DFT results

r2SCAN meta-GGA gives the aluminum germanide AlGe4 [Cmcm] (spin-restricted) a crystallographic density D_x of 4.86 g/cc, a cohesive energy of the solid of 3.81 eV atom⁻¹ and an electronic density of states at the Fermi level N(E_F) of 0.092 per eV per atom.

r2SCAN meta-GGA predicts that intermetallic TcAg2Zn [P4/nmm] (spin-restricted) has a crystallographic density D_x of 10.00 g/cc, a cohesive energy of the solid of 3.40 eV atom⁻¹ and an electronic density of states at the Fermi level N(E_F) of 0.323 per eV per atom.

r2SCAN meta-GGA predicts that intermetallic Sc2Mg3Co3 [P4/mmm] has an E_form of -0.08 eV atom⁻¹.

r2SCAN meta-GGA predicts that the zirconium tantalum boride Zr4TaB2 [Cmc2_1] has an E_form of -0.45 eV atom⁻¹.

HSE06 hybrid DFT gives the sodium lithium mercury oxide NaLiHgO2 [P4/nmm] a computed band gap of 3.47 eV.

r2SCAN meta-GGA predicts that the copper scandium oxide CuSc3O5 [P2_1/m] has a crystallographic density D_x of 4.43 g/cc, a decomposition energy ΔE_d (compound minus competing phases) of 82 meV atom⁻¹ and a cohesive energy of the solid of 6.57 eV atom⁻¹.

r2SCAN+rVV10 gives the bismuth indium telluride Bi2InTe3 [R-3m] an E_form of -0.26 eV atom⁻¹.

r2SCAN+U predicts that double perovskite La2MnO6Ti has a largest atomic magnetic moment of 4.18 μ_B, a spontaneous magnetization of 0.00 T and an energy gain of the FM state over the most stable alternative spin configuration of -3 meV per magnetic atom.

r2SCAN+rVV10 predicts that the zinc aluminum antimonide Zn3AlSb3 [P-6m2] has a computed band gap of 0.00 eV.

r2SCAN+rVV10 predicts that WP2Se7 [P-1] has a net magnetic moment μ of 0.00 Bohr magnetons per atom.

r2SCAN meta-GGA gives intermetallic Hf2Ti3Co2Pd13 [P4/mmm] a computed band gap of 0.00 eV.

r2SCAN+rVV10 predicts that Ti2VTeSe4 [P1] has a largest atomic magnetic moment of 2.14 μ_B, a spontaneous magnetization of 0.00 T, a magnitude of the spin polarisation of the Fermi-level density of states of 0.00 % and an energy gain of the FM state over the most stable alternative spin configuration of -17 meV per magnetic atom.

r2SCAN meta-GGA predicts that the intermetallic Mo3Mn(100) surface [Pm-3n] has a work function φ of 4.17 eV.

r2SCAN meta-GGA predicts that LaPd2Al3 [P6/mmm] has a shear modulus μ of 57 GPa and an elastic modulus of 146 GPa.

r2SCAN+rVV10 gives the cesium zirconium fluoride CsZr3F13 [R-3m] an atomic volume of 17.1 Å3/atom.

HSE06+D3 predicts that the niobium molybdenum oxide Nb2MoO7 [C2/c] has an E_form of -2.40 eV atom⁻¹.